DFT results

rev-vdW-DF2 predicts that CuAl5 (P-3m1) has a near-Fermi-level density of states (DOS, window half-width ≈ 0.4 eV) of 0.393 states/eV per atom. OFR2 predicts that Ta substituting for Zr in ZrTiSn (P4/nmm) (1 in 8) has a near-Fermi-level density of states (DOS, window half-width ≈ 0.4 eV) of 0.910 states/eV per atom. TM gives L12 TiAl3 (Pm-3m) a near-Fermi-level density of states (DOS, window half-width ≈ 0.4 eV) of 0.542 states/eV per atom. rVV10 gives S_i⁰ in TaW3S2Se6 (P-6m2) (48-atom cell) a near-Fermi-level density of states (DOS, window half-width ≈ 0.4 eV) of 0.199 states/eV per atom.